DFT results

Formula; Symmetry; Functional; Result
CaMg₁₄TiO₁₆ (calcium magnesium titanium oxide); P4/mmm; r2SCAN+U; "mean Bader charge (Ca) 1.47 e; mean Bader charge (Mg) 1.74 e; mean Bader charge (Ti) 1.51 e; mean Bader charge (O) -1.71 e"
C₁₄H₁₀S₅; P1̄; r2SCAN+rVV10; "mean Bader charge (C) -0.11 e; mean Bader charge (H) 0.05 e; mean Bader charge (S) 0.20 e"
C₉H₈CuN₄O₃; P1̄; r2SCAN+rVV10; "mean Bader charge (Cu) 1.22 e; mean Bader charge (C) 0.36 e; mean Bader charge (O) -1.21 e; mean Bader charge (N) -0.48 e; mean Bader charge (H) 0.14 e"
LaRh2Bi2; P4/nmm; r2SCAN; "mean Bader charge (La) 1.58 e; mean Bader charge (Rh) -0.79 e; mean Bader charge (Bi) 0.00 e"
K-dawsonite (potassium aluminum carbonate hydroxide); -; r2SCAN; "mean Bader charge (K) 0.89 e; mean Bader charge (Al) 2.60 e; mean Bader charge (H) 0.63 e; mean Bader charge (C) 2.35 e; mean Bader charge (O) -1.42 e"
Mn-Fe-Al compound MnFeAl₂; I4/mmm; r2SCAN; "mean Bader charge (Mn) -0.35 e; mean Bader charge (Fe) -0.98 e; mean Bader charge (Al) 0.66 e"
BiFe2GaO6; C2/c; r2SCAN+U; "mean Bader charge (Bi) 2.01 e; mean Bader charge (Fe) 1.88 e; mean Bader charge (Ga) 1.91 e; mean Bader charge (O) -1.28 e"
LiTlS₂ (lithium thallium sulfide); I4̄2d; r2SCAN; "mean Bader charge (Li) 0.88 e; mean Bader charge (Tl) 0.96 e; mean Bader charge (S) -0.92 e"
Y-Cu-Al compound Y₄CuAl₃; P4/mmm; r2SCAN; "mean Bader charge (Y) 1.39 e; mean Bader charge (Cu) -1.44 e; mean Bader charge (Al) -1.38 e"
KLi₂TlF₆ (potassium lithium thallium fluoride); R3; r2SCAN; "mean Bader charge (K) 0.89 e; mean Bader charge (Li) 0.92 e; mean Bader charge (Tl) 1.91 e; mean Bader charge (F) -0.77 e"
RuRhSb₆ (ruthenium rhodium antimonide); C2/m; r2SCAN+rVV10; "mean Bader charge (Ru) -0.51 e; mean Bader charge (Rh) -0.62 e; mean Bader charge (Sb) 0.19 e"
SrGeRuO₆; P3̄1c; r2SCAN; "mean Bader charge (Sr) 1.72 e; mean Bader charge (Ge) 2.52 e; mean Bader charge (Ru) 2.26 e; mean Bader charge (O) -1.08 e"
ZrMn4Pt15; P4/mmm; r2SCAN; "mean Bader charge (Zr) 1.95 e; mean Bader charge (Mn) 1.12 e; mean Bader charge (Pt) -0.43 e"
Ra₂UTiO₆ (radium uranium titanium oxide); I4/mmm; r2SCAN+U; "mean Bader charge (Ra) 1.61 e; mean Bader charge (U) 2.72 e; mean Bader charge (Ti) 2.07 e; mean Bader charge (O) -1.34 e"
La3Ag2Au4; C2/m; r2SCAN; "mean Bader charge (La) 1.61 e; mean Bader charge (Ag) -0.45 e; mean Bader charge (Au) -0.98 e"
Sc-Nb-Mn compound ScNb₂Mn₃; P4/mmm; r2SCAN; "mean Bader charge (Sc) 1.37 e; mean Bader charge (Nb) 0.33 e; mean Bader charge (Mn) -0.68 e"